Calculated properties

Crystal; System; Functional; Migration energy for three-dimensional diffusion [eV]
zinc-blende GaAs; migration of the B interstitial, 1+ charge state; HSE06 hybrid DFT; 0.79